aminated (001) surface of monoclinic HfO2 with 3.8 bridging NH2 and 3.8 bridging OH groups per nm², O atom (in CO2; bonded to C, and to Hf of the surface) of reacted CO2 (turned into CH2NO2 (with NH2 from the slab, on Hf)), coverage 0.95 per nm²
functional: r²SCAN+rVV10
remark: the surface is metastable, as it has a lower form; other products may be lower
d_O-C: 1.25 Å
oxygen–hafnium bond distance to the surface: 2.42 Å
height along the surface normal, measured from the adsorbate-free slab's topmost heavy atom: 1.1 Å

silylated SiO2 (α-cristobalite, (101) face) with 2.4 –OSi(CH₃)₃ and 2.4 residual OH per nm², O atom (in a molecule with no bond to the surface; bonded to C and Si; one of 3 alike) of intact adsorbed SiPh(OMe)3, coverage 0.61 per nm²
functional: r²SCAN+rVV10
remark: one of several forms of this termination
d_O-C: 1.42 Å
d_O-Si: 1.63 Å
height along the surface normal, measured from the adsorbate-free slab's topmost heavy atom: 0.9 Å